Relaxed structures from a DFT study of Pt on Ir's site at the 1/2⟨110⟩ 60° dislocation in Ir (Fm-3m)

They can include metastable forms and reference structures, such as a clean host or a free molecule. Learned potentials proposed many of the starting structures, and made any amorphous part.

The defect in the dipole's cell (Ir629Pt), relaxed in PBEsol with the first 429 atoms held:
630
Lattice="41.2196 0 -0.6772 1.2199 26.5685 0.7014 0 0 8.1259" pbc="T T T"
Ir 29.19 1.041 -0.292
Ir 24.336 1.26 -0.314
Ir 26.027 3.374 -0.24
Ir 27.737 5.492 -0.171
Ir 22.82 5.698 -0.175
Ir 24.94 7.872 -0.109
Ir 20.484 8.04 -0.073
Ir 26.536 10.019 -0.053
Ir 41.806 18.627 -0.056
Ir 16.011 7.983 0.024
Ir 21.998 10.23 -0.01
Ir 28.119 12.183 -0.007
Ir 23.564 12.403 0.025
Ir 29.71 14.351 0.036
Ir 17.475 10.246 0.074
Ir 19.005 12.484 0.07
Ir 25.146 14.57 0.064
Ir 15.953 14.682 0.139
Ir 20.551 14.695 0.09
Ir 31.289 16.51 0.081
Ir 26.728 16.74 0.107
Ir 22.118 16.889 0.12
Ir 37.31 18.581 0.092
Ir 32.864 18.65 0.14
Ir 12.946 10.178 0.213
Ir 14.444 12.432 0.158
Ir 11.351 14.57 0.23
Ir 28.342 18.902 0.157
Ir 23.715 19.074 0.159
Ir 35.217 20.875 0.216
Ir 30.177 21.048 0.21
Ir 25.382 21.24 0.206
Ir 11.497 7.925 0.259
Ir 9.859 12.287 0.304
Ir 40.238 20.882 0.269
Ir 36.831 23.016 0.337
Ir 31.897 23.159 0.285
Ir 27.056 23.379 0.269
Ir 28.732 25.497 0.338
Ir 23.893 25.694 0.313
Ir 8.376 9.992 0.387
Ir 6.76 14.384 0.36
Ir 3.665 16.476 0.445
Ir 33.594 25.281 0.363
Ir 41.779 23.073 0.463
Ir 7.292 1.122 0.678
Ir 8.803 3.365 0.669
Ir 10.305 5.602 0.677
Ir 12.145 1.304 0.775
Ir 17.028 1.386 0.948
Ir 13.699 3.519 0.879
Ir 21.9 1.357 1.022
Ir 18.641 3.585 1.041
Ir 26.766 1.15 1.052
Ir 28.447 3.265 1.122
Ir 23.597 3.489 1.104
Ir 15.245 5.711 1.092
Ir 25.317 5.599 1.183
Ir 20.22 5.746 1.175
Ir 27.206 7.746 1.238
Ir 18.258 8.008 1.315
Ir 22.705 7.995 1.259
Ir 24.265 10.141 1.319
Ir 3.972 20.985 1.343
Ir 19.733 10.259 1.379
Ir 25.842 12.299 1.363
Ir 21.284 12.469 1.398
Ir 27.432 14.466 1.405
Ir 22.851 14.649 1.43
Ir 39.549 18.618 1.397
Ir 5.482 23.209 1.39
Ir 6.988 25.452 1.382
Ir 13.752 7.978 1.495
Ir 15.216 10.219 1.49
Ir 16.726 12.467 1.462
Ir 13.652 14.636 1.533
Ir 18.251 14.704 1.465
Ir 29.015 16.632 1.451
Ir 24.428 16.827 1.468
Ir 15.171 16.891 1.512
Ir 19.802 16.921 1.481
Ir 35.088 18.574 1.476
Ir 30.62 18.785 1.506
Ir 12.038 19.034 1.535
Ir 26.037 19 1.513
Ir 16.707 19.131 1.51
Ir 21.382 19.122 1.511
Ir 8.789 21.141 1.481
Ir 13.537 21.285 1.504
Ir 18.272 21.353 1.531
Ir 10.291 23.387 1.456
Ir 15.081 23.522 1.514
Ir 11.82 25.629 1.454
Ir 12.154 12.372 1.579
Ir 9.054 14.484 1.645
Ir 10.546 16.768 1.584
Ir 7.398 18.868 1.626
Ir 32.638 20.94 1.566
Ir 37.769 20.859 1.583
Ir 27.77 21.151 1.564
Ir 23.007 21.306 1.554
Ir 29.471 23.274 1.63
Ir 24.653 23.467 1.613
Ir 19.867 23.557 1.579
Ir 16.652 25.742 1.564
Ir 21.483 25.749 1.647
Ir 9.222 7.81 1.74
Ir 10.664 10.097 1.656
Ir 7.565 12.187 1.735
Ir 5.95 16.577 1.71
Ir 39.316 23.04 1.737
Ir 34.341 23.053 1.656
Ir 31.159 25.386 1.703
Ir 26.309 25.604 1.682
Ir 2.84 18.652 1.851
Ir 9.719 1.218 2.072
Ir 11.224 3.461 2.081
Ir 14.583 1.353 2.225
Ir 19.468 1.397 2.347
Ir 16.165 3.555 2.34
Ir 12.782 5.647 2.277
Ir 29.19 1.041 2.416
Ir 24.336 1.26 2.395
Ir 21.138 3.581 2.435
Ir 1.477 20.935 2.418
Ir 26.027 3.374 2.469
Ir 27.737 5.492 2.538
Ir 17.706 5.741 2.507
Ir 22.82 5.698 2.534
Ir 24.94 7.872 2.6
Ir 20.484 8.04 2.636
Ir 16.011 7.983 2.732
Ir 26.536 10.019 2.656
Ir 21.998 10.23 2.698
Ir 28.119 12.183 2.702
Ir 23.564 12.403 2.733
Ir 29.71 14.351 2.745
Ir 41.806 18.627 2.653
Ir 3.046 23.114 2.665
Ir 17.475 10.246 2.783
Ir 19.005 12.484 2.778
Ir 25.146 14.57 2.772
Ir 15.953 14.682 2.848
Ir 20.551 14.695 2.799
Ir 31.289 16.51 2.79
Ir 26.728 16.74 2.816
Ir 17.486 16.921 2.847
Ir 22.118 16.889 2.828
Ir 37.31 18.581 2.8
Ir 32.864 18.65 2.849
Ir 6.395 21.055 2.807
Ir 11.166 21.22 2.848
Ir 7.888 23.301 2.78
Ir 12.688 23.464 2.837
Ir 9.407 25.544 2.772
Ir 12.946 10.178 2.922
Ir 14.444 12.432 2.867
Ir 11.351 14.57 2.938
Ir 12.857 16.839 2.896
Ir 28.342 18.902 2.866
Ir 9.711 18.96 2.923
Ir 14.371 19.093 2.871
Ir 19.045 19.142 2.863
Ir 23.715 19.074 2.867
Ir 35.217 20.875 2.925
Ir 30.177 21.048 2.919
Ir 25.382 21.24 2.915
Ir 15.905 21.333 2.87
Ir 20.639 21.343 2.898
Ir 17.475 23.554 2.904
Ir 14.233 25.7 2.857
Ir 11.497 7.925 2.968
Ir 9.859 12.287 3.013
Ir 8.244 16.68 2.993
Ir 40.238 20.882 2.977
Ir 36.831 23.016 3.045
Ir 31.897 23.159 2.993
Ir 27.056 23.379 2.977
Ir 22.258 23.529 2.953
Ir 28.732 25.497 3.046
Ir 23.893 25.694 3.022
Ir 19.07 25.762 2.969
Ir 8.376 9.992 3.096
Ir 6.76 14.384 3.069
Ir 5.106 18.754 3.079
Ir 33.594 25.281 3.072
Ir 3.665 16.476 3.154
Ir 41.779 23.073 3.171
Ir 7.292 1.122 3.386
Ir 8.803 3.365 3.377
Ir 10.305 5.602 3.386
Ir 12.145 1.304 3.484
Ir 13.699 3.519 3.587
Ir 17.028 1.386 3.657
Ir 21.9 1.357 3.731
Ir 18.641 3.585 3.749
Ir 26.766 1.15 3.761
Ir 28.447 3.265 3.831
Ir 23.597 3.489 3.813
Ir 15.245 5.711 3.801
Ir 25.317 5.599 3.892
Ir 20.22 5.746 3.883
Ir 27.206 7.746 3.947
Ir 18.258 8.008 4.023
Ir 22.705 7.995 3.968
Ir 24.265 10.141 4.028
Ir 19.733 10.259 4.088
Ir 25.842 12.299 4.071
Ir 21.284 12.469 4.106
Ir 27.432 14.466 4.114
Ir 22.851 14.649 4.139
Ir 39.549 18.618 4.106
Ir 3.972 20.985 4.051
Ir 5.482 23.209 4.098
Ir 6.988 25.452 4.091
Ir 13.752 7.978 4.203
Ir 15.216 10.219 4.199
Ir 16.726 12.467 4.17
Ir 13.652 14.636 4.241
Ir 18.251 14.704 4.174
Ir 29.015 16.632 4.16
Ir 24.428 16.827 4.177
Ir 15.171 16.891 4.221
Ir 19.802 16.921 4.19
Ir 35.088 18.574 4.184
Ir 30.62 18.785 4.215
Ir 12.038 19.034 4.244
Ir 26.037 19 4.222
Ir 16.707 19.132 4.218
Ir 21.382 19.122 4.219
Ir 8.789 21.141 4.19
Ir 13.537 21.285 4.213
Ir 18.272 21.353 4.239
Ir 10.291 23.387 4.164
Ir 15.081 23.522 4.222
Ir 11.82 25.629 4.163
Ir 12.154 12.372 4.288
Ir 10.546 16.768 4.292
Ir 7.398 18.868 4.335
Ir 32.638 20.94 4.275
Ir 37.769 20.859 4.292
Ir 27.77 21.151 4.273
Ir 23.007 21.306 4.263
Ir 29.471 23.274 4.339
Ir 24.653 23.467 4.322
Ir 19.867 23.557 4.287
Ir 16.652 25.742 4.273
Ir 9.222 7.81 4.449
Ir 10.664 10.097 4.365
Ir 7.565 12.187 4.444
Ir 9.054 14.484 4.353
Ir 5.95 16.577 4.419
Ir 39.316 23.04 4.446
Ir 34.341 23.053 4.365
Ir 31.159 25.386 4.411
Ir 26.309 25.604 4.39
Ir 21.483 25.749 4.355
Ir 2.84 18.652 4.56
Ir 9.719 1.218 4.78
Ir 11.224 3.461 4.79
Ir 14.583 1.353 4.933
Ir 16.165 3.555 5.048
Ir 12.782 5.647 4.985
Ir 29.19 1.041 5.125
Ir 24.336 1.26 5.103
Ir 19.468 1.397 5.056
Ir 21.138 3.581 5.144
Ir 1.477 20.935 5.127
Ir 26.027 3.374 5.178
Ir 27.737 5.492 5.246
Ir 17.706 5.741 5.216
Ir 22.82 5.698 5.243
Ir 24.94 7.872 5.308
Ir 20.484 8.04 5.344
Ir 16.011 7.983 5.441
Ir 26.536 10.019 5.365
Ir 21.998 10.23 5.407
Ir 28.119 12.183 5.411
Ir 23.564 12.403 5.442
Ir 41.806 18.627 5.361
Ir 3.046 23.114 5.374
Ir 17.475 10.246 5.492
Ir 19.005 12.484 5.487
Ir 29.71 14.351 5.454
Ir 25.146 14.57 5.481
Ir 20.551 14.695 5.508
Ir 31.289 16.51 5.499
Ir 26.728 16.74 5.525
Ir 22.118 16.889 5.537
Ir 37.31 18.581 5.509
Ir 6.395 21.055 5.516
Ir 7.888 23.301 5.489
Ir 12.688 23.464 5.546
Ir 9.407 25.544 5.481
Ir 12.946 10.178 5.63
Ir 14.444 12.432 5.576
Ir 11.351 14.57 5.647
Ir 15.953 14.682 5.556
Ir 12.857 16.839 5.605
Ir 17.486 16.921 5.556
Ir 32.864 18.65 5.557
Ir 28.342 18.902 5.574
Ir 9.711 18.96 5.631
Ir 14.371 19.093 5.58
Ir 19.045 19.142 5.572
Ir 23.715 19.074 5.576
Ir 35.217 20.875 5.634
Ir 30.177 21.048 5.628
Ir 11.166 21.22 5.557
Ir 25.382 21.24 5.623
Ir 15.905 21.333 5.579
Ir 20.639 21.343 5.607
Ir 17.475 23.554 5.613
Ir 14.233 25.7 5.565
Ir 11.497 7.925 5.676
Ir 9.859 12.287 5.722
Ir 8.244 16.68 5.702
Ir 40.238 20.882 5.686
Ir 31.897 23.159 5.702
Ir 27.056 23.379 5.686
Ir 22.258 23.529 5.662
Ir 23.893 25.694 5.73
Ir 19.07 25.762 5.678
Ir 8.376 9.992 5.804
Ir 6.76 14.384 5.778
Ir 5.106 18.754 5.788
Ir 36.831 23.016 5.754
Ir 33.594 25.281 5.78
Ir 28.732 25.497 5.755
Ir 3.665 16.476 5.862
Ir 41.779 23.073 5.88
Ir 7.292 1.122 6.095
Ir 8.803 3.365 6.086
Ir 10.305 5.602 6.094
Ir 12.145 1.304 6.192
Ir 13.699 3.519 6.296
Ir 17.028 1.386 6.366
Ir 21.9 1.357 6.439
Ir 26.766 1.15 6.47
Ir 28.447 3.265 6.539
Ir 23.597 3.489 6.521
Ir 18.641 3.585 6.458
Ir 15.245 5.711 6.509
Ir 25.317 5.599 6.6
Ir 20.22 5.746 6.592
Ir 27.206 7.746 6.655
Ir 18.258 8.008 6.732
Ir 22.705 7.995 6.677
Ir 24.265 10.141 6.737
Ir 19.733 10.259 6.796
Ir 25.842 12.299 6.78
Ir 21.284 12.469 6.815
Ir 27.432 14.466 6.823
Ir 22.851 14.649 6.848
Ir 39.549 18.618 6.814
Ir 3.972 20.985 6.76
Ir 5.482 23.209 6.807
Ir 6.988 25.452 6.799
Ir 13.752 7.978 6.912
Ir 15.216 10.219 6.908
Ir 16.726 12.467 6.879
Ir 18.251 14.704 6.882
Ir 29.015 16.632 6.869
Ir 24.428 16.827 6.886
Ir 15.171 16.891 6.929
Ir 19.802 16.921 6.899
Ir 35.088 18.574 6.893
Ir 30.62 18.785 6.923
Ir 26.037 19 6.931
Ir 16.707 19.132 6.927
Ir 21.382 19.122 6.928
Ir 8.789 21.141 6.899
Ir 13.537 21.285 6.922
Ir 18.272 21.353 6.948
Ir 10.291 23.387 6.873
Ir 15.081 23.522 6.931
Ir 11.82 25.629 6.871
Ir 12.154 12.372 6.997
Ir 13.652 14.636 6.95
Ir 10.546 16.768 7.001
Ir 7.398 18.868 7.043
Ir 12.038 19.034 6.952
Ir 32.638 20.94 6.983
Ir 37.769 20.859 7.001
Ir 27.77 21.151 6.981
Ir 23.007 21.306 6.971
Ir 29.471 23.274 7.048
Ir 24.653 23.467 7.03
Ir 19.867 23.557 6.996
Ir 16.652 25.742 6.982
Ir 10.664 10.097 7.074
Ir 9.054 14.484 7.062
Ir 5.95 16.577 7.128
Ir 34.341 23.053 7.074
Ir 31.159 25.386 7.12
Ir 26.309 25.604 7.099
Ir 21.483 25.749 7.064
Ir 9.222 7.81 7.158
Ir 7.565 12.187 7.153
Ir 39.316 23.04 7.155
Ir 2.84 18.652 7.269
Ir 9.719 1.218 7.489
Ir 11.224 3.461 7.498
Ir 14.583 1.353 7.642
Ir 12.782 5.647 7.694
Ir 19.468 1.397 7.765
Ir 16.165 3.555 7.757
Ir 1.477 20.935 7.836
Ir 21.138 3.581 7.852
Ir 17.706 5.741 7.925
Ir 3.046 23.114 8.083
Ir 6.395 21.055 8.225
Ir 7.888 23.301 8.198
Ir 9.407 25.544 8.19
Ir 12.857 16.839 8.313
Ir 17.486 16.921 8.265
Ir 9.711 18.96 8.34
Ir 14.371 19.093 8.289
Ir 19.045 19.142 8.28
Ir 11.166 21.22 8.266
Ir 15.905 21.333 8.287
Ir 20.639 21.343 8.316
Ir 12.688 23.464 8.254
Ir 17.475 23.554 8.321
Ir 14.233 25.7 8.274
Ir 8.244 16.68 8.411
Ir 22.258 23.529 8.371
Ir 19.07 25.762 8.387
Ir 5.106 18.754 8.497
Ir 34.021 0.875 -0.261
Ir 38.848 0.853 -0.192
Ir 35.644 3.057 -0.193
Ir 30.853 3.169 -0.224
Ir 32.508 5.322 -0.163
Ir 40.43 3.065 -0.131
Ir 37.232 5.235 -0.144
Ir 34.145 7.499 -0.118
Pt 38.822 7.466 -0.115
Ir 29.502 7.64 -0.119
Ir 35.737 9.691 -0.085
Ir 40.377 9.72 -0.11
Ir 31.114 9.809 -0.072
Ir 37.292 11.905 -0.064
Ir 38.824 14.133 -0.053
Ir 40.341 16.378 -0.074
Ir 32.692 11.983 -0.032
Ir 34.265 14.157 0.003
Ir 35.822 16.353 0.029
Ir 5.271 12.091 0.448
Ir 38.462 25.213 0.425
Ir 2.276 7.549 0.544
Ir 6.922 7.704 0.468
Ir 3.775 9.812 0.503
Ir 2.171 14.209 0.517
Ir 2.463 0.949 0.603
Ir 3.997 3.19 0.607
Ir 0.759 5.303 0.563
Ir 5.506 5.436 0.586
Ir 0.67 11.95 0.553
Ir 36.43 0.845 1.119
Ir 31.608 0.942 1.074
Ir 33.25 3.096 1.143
Ir 38.034 3.045 1.187
Ir 39.62 5.246 1.236
Ir 34.877 5.272 1.2
Ir 30.13 5.398 1.186
Ir 36.467 7.469 1.247
Ir 41.175 7.498 1.242
Ir 31.816 7.558 1.235
Ir 33.42 9.738 1.276
Ir 38.046 9.7 1.27
Ir 28.818 9.905 1.289
Ir 34.991 11.925 1.309
Ir 39.591 11.917 1.267
Ir 30.401 12.074 1.334
Ir 36.545 14.125 1.335
Ir 41.105 14.161 1.255
Ir 38.083 16.354 1.339
Ir 2.131 25.278 1.272
Ir 31.986 14.239 1.375
Ir 33.557 16.404 1.414
Ir 36.026 25.218 1.743
Ir 6.08 9.894 1.807
Ir 4.466 14.287 1.794
Ir 40.908 25.24 1.844
Ir 0.05 0.884 1.905
Ir 1.604 3.118 1.934
Ir 3.133 5.361 1.928
Ir 4.605 7.619 1.871
Ir 1.465 9.748 1.897
Ir 2.973 12.012 1.86
Ir 1.386 16.41 1.887
Ir 4.875 1.031 1.997
Ir 6.399 3.274 1.99
Ir 7.893 5.521 1.959
Ir 34.019 0.873 2.447
Ir 38.848 0.853 2.517
Ir 35.642 3.055 2.516
Ir 30.854 3.17 2.485
Ir 32.508 5.322 2.546
Ir 40.429 3.069 2.574
Ir 37.248 5.255 2.563
Ir 34.149 7.499 2.588
Ir 38.822 7.469 2.615
Ir 29.5 7.64 2.589
Ir 35.732 9.694 2.625
Ir 40.366 9.701 2.596
Ir 31.113 9.809 2.636
Ir 37.292 11.901 2.643
Ir 40.341 16.378 2.635
Ir 32.692 11.983 2.676
Ir 38.824 14.133 2.656
Ir 34.265 14.158 2.712
Ir 35.822 16.354 2.737
Ir 4.559 25.356 2.693
Ir 38.462 25.214 3.134
Ir 6.923 7.704 3.176
Ir 3.775 9.812 3.212
Ir 5.271 12.09 3.156
Ir 2.172 14.211 3.226
Ir 2.463 0.949 3.312
Ir 3.997 3.19 3.316
Ir 0.764 5.3 3.273
Ir 5.507 5.436 3.295
Ir 2.273 7.549 3.25
Ir 0.672 11.953 3.262
Ir 36.431 0.846 3.828
Ir 31.608 0.942 3.783
Ir 38.033 3.047 3.895
Ir 33.251 3.097 3.852
Ir 34.879 5.273 3.908
Ir 39.615 5.26 3.936
Ir 30.13 5.398 3.894
Ir 36.481 7.469 3.947
Ir 41.162 7.496 3.943
Ir 31.822 7.557 3.943
Ir 33.418 9.738 3.985
Ir 38.05 9.684 3.97
Ir 28.818 9.904 3.998
Ir 34.991 11.926 4.018
Ir 39.591 11.915 3.974
Ir 30.401 12.073 4.043
Ir 36.546 14.119 4.042
Ir 41.104 14.16 3.964
Ir 38.082 16.354 4.047
Ir 2.132 25.276 3.98
Ir 31.986 14.239 4.084
Ir 33.557 16.403 4.123
Ir 6.08 9.893 4.516
Ir 4.466 14.287 4.503
Ir 36.026 25.218 4.452
Ir 0.047 0.889 4.613
Ir 1.604 3.117 4.642
Ir 3.134 5.361 4.637
Ir 4.6 7.618 4.58
Ir 1.462 9.748 4.604
Ir 2.972 12.011 4.569
Ir 1.386 16.411 4.596
Ir 40.909 25.24 4.553
Ir 4.875 1.031 4.705
Ir 6.399 3.274 4.699
Ir 7.892 5.521 4.667
Ir 34.019 0.873 5.155
Ir 38.848 0.853 5.225
Ir 35.642 3.055 5.223
Ir 30.854 3.17 5.194
Ir 40.429 3.069 5.288
Ir 32.508 5.322 5.254
Ir 37.248 5.255 5.278
Ir 34.149 7.5 5.302
Ir 38.822 7.466 5.281
Ir 29.501 7.64 5.298
Ir 35.733 9.695 5.332
Ir 40.366 9.7 5.31
Ir 31.113 9.809 5.345
Ir 40.341 16.377 5.343
Ir 37.292 11.9 5.356
Ir 32.692 11.983 5.385
Ir 38.824 14.134 5.364
Ir 34.266 14.158 5.42
Ir 35.822 16.354 5.446
Ir 4.558 25.356 5.402
Ir 38.462 25.214 5.843
Ir 6.923 7.704 5.886
Ir 3.775 9.812 5.92
Ir 5.27 12.09 5.865
Ir 2.172 14.211 5.933
Ir 2.463 0.949 6.021
Ir 3.997 3.19 6.024
Ir 0.764 5.3 5.98
Ir 5.507 5.436 6.003
Ir 2.273 7.549 5.964
Ir 0.672 11.953 5.97
Ir 36.43 0.845 6.536
Ir 31.608 0.942 6.492
Ir 38.034 3.045 6.603
Ir 33.25 3.096 6.56
Ir 39.62 5.246 6.636
Ir 34.876 5.272 6.616
Ir 30.13 5.397 6.603
Ir 36.468 7.468 6.647
Ir 41.175 7.497 6.643
Ir 31.817 7.558 6.651
Ir 33.42 9.738 6.694
Ir 38.047 9.698 6.671
Ir 28.818 9.905 6.707
Ir 34.991 11.925 6.726
Ir 39.591 11.917 6.682
Ir 41.105 14.161 6.672
Ir 2.132 25.276 6.69
Ir 30.401 12.073 6.751
Ir 36.545 14.125 6.751
Ir 31.986 14.239 6.793
Ir 33.557 16.404 6.831
Ir 38.083 16.354 6.755
Ir 6.08 9.894 7.224
Ir 4.466 14.287 7.212
Ir 36.026 25.218 7.161
Ir 0.05 0.884 7.321
Ir 3.133 5.361 7.346
Ir 4.605 7.619 7.287
Ir 1.464 9.748 7.312
Ir 2.973 12.012 7.277
Ir 1.386 16.41 7.304
Ir 40.908 25.24 7.261
Ir 4.875 1.031 7.414
Ir 1.603 3.118 7.351
Ir 6.399 3.274 7.407
Ir 7.893 5.521 7.376
Ir 4.559 25.356 8.111
